Formula; System; Method; Remark; Initial-state chemical shift of the O 1s binding energy from its mean in the defect-free film [eV]; Defect-induced initial-state shift in the O 1s binding energy of the same atom [eV]
underdense amorphous InGaZnO4 of density 5.53 g/cm³; "O atom (bonded to 1 Ga and 3 Zn; 3.14 Å from the defect) at an O vacancy holding one H (charge -1; as H on metal; the missing O was bonded to 1 Ga and 3 Zn; nearest metals Zn at 2.0 Å, Ga at 2.2 Å, Zn at 2.5 Å, Zn at 2.5 Å and Zn at 2.7 Å)"; DFT-r2SCAN; "not checked against measurements; a learned potential made the glass; it may ionize in a larger cell; metals trap two of the electrons, and in HSE06 such forms are almost never as stable as charge +1; without the cell's charged background, about 0.2 eV higher per unit of positive charge; with the core hole its sign may differ"; -0.69; 0.03